bare amorphous InGaZnO4, C atom (bonded to H, 2 C and Hf; one of 5 alike) of intact adsorbed HfCp(NMe2)3, coverage 0.86 per nm²; r2SCAN ΔSCF on r2SCAN+rVV10 geometries (remark: not checked against measurements; one small patch, and a learned potential made the glass); C 1s core-level shift (CLS) referenced to the C atom with H, 2 C and Hf neighbors in an isolated HfCp(NMe2)3 molecule: 0.85 eV; initial-state part of the C 1s shift (relative to C bonded to H, 2 C and Hf in gaseous HfCp(NMe2)3): 1.63 eV; final-state (screening) part of the C 1s shift (relative to C bonded to H, 2 C and Hf in gaseous HfCp(NMe2)3): -0.78 eV
loss of H⁻ from CH2FCl on gas-phase electron attachment to leave neutral CHFCl; r2SCAN-D4//ωB97X-D3(BJ) (remark: not checked against measurements); thermochemical threshold at 0 K: 3.27 eV
bare α-Al2O3(0001), O atom (bonded to C, and to Al of the surface) of intact adsorbed EtCOOH, coverage 0.73 per nm²; r2SCAN on r2SCAN+rVV10 geometries (remark: at best metastable, as a reacted form is lower); Bader atomic charge q(O) in the electronic ground state: -1.31 e
Cu substituting for Co at the coincidence interface of Si-terminated CoSi2(111) with Ti(0001), substituting on the most open Co site, one solute atom per 0.86 nm², matched at 7:12 surface cells, rotated by 10.9°, Ti strained by -2.2% and -2.2%; r2SCAN meta-GGA (remark: not checked against measurements; an idealized interface, with no sites tried inside the Ti; the partner has distorted; the host has moments that may be an artifact; the interface was relaxed in a higher electronic state); segregation energy from substitutional solution in the CoSi2 bulk (negative when the solute is bound): -0.01 eV
aqueous cleavage of the Si-F bond of Si(OSiH3)2(OH)-F (a cluster model of fluorinated SiO2) by acid hydrolysis with H3O⁺, 1 M etchant, 3 more waters treated explicitly, associative channel; B3LYP-D4/C-PCM (remark: this method missed its lab check; probably too high, as the hydronium must stay beside the bond); ΔG at 25 °C from the lower to the upper of the two points defining the ωB97M-V barrier: 99.0 kJ/mol
the Ti adatom on Si/Ti-terminated FeB-type TiSi(001), ideal cut, lowest-energy termination; RPBE (remark: the same calculation in r2SCAN missed its lab check on pure metals' adatoms; its lowest form is Ti on Si's site plus Si adatom; a lower path may exist; uses lower magnetic states in which it wasn't relaxed; this ideal face wouldn't be stable in equilibrium); migration barrier across [010]: 2.27 eV; diffusion activation energy normal to [010], including the defect formation energy, for the stoichiometric crystal at 300 °C: 3.71 eV; Em across [010] (from the lowest metastable state on the path): 2.01 eV
interstitial chlorine in amorphous indium gallium zinc oxide (In:Ga:Zn = 2:2:1), charge -1, as a chloride ion, with Cl bonded to In at 2.59 Å, In at 2.74 Å; r2SCAN meta-GGA (remark: a learned potential made the glass); highest harmonic LVM wavenumber of the defect in a rigid host: 221 cm-1; Bader charge on that Cl atom: -0.69 e
process NH2OH + Si(OH)3(OSiF3) → SiF3(ONH2) + Si(OH)4 in the aqueous phase, 1 M undissociated species in pure water, implicit solvent only; ωB97M-V/C-PCM//B3LYP-D4 (remark: checked against only a few measurements); reaction Gibbs energy ΔrG at 25 °C: 21.2 kJ/mol